## NASICON-type TlTi2(PO4)3
DFT-r2SCAN results
electron effective mass: 11.00 m_e

## orthorhombic Hg3Tl2S2 (space group Cmmm)
r²SCAN+rVV10 results
electron effective mass: 0.39 m_e